DFT results

Within r2SCAN, interstitial Au in InAlP2 (P-4m2) (remark: this charge state isn't settled) is found to have an Au–P nearest-neighbour bond length for charge +1 of 2.36 Å, an Au–P nearest-neighbour bond length for charge 0 of 2.29 Å and an Au–P nearest-neighbour bond length for charge -1 of 2.30 Å.
Within HSE06, the Au interstitial (Au_i) in Al3GaP4 (P-43m) (ordered alloy) is found to have an Au–P nearest-neighbour bond length for charge +1 of 2.47 Å and an Au–P nearest-neighbour bond length for charge -1 of 2.30 Å.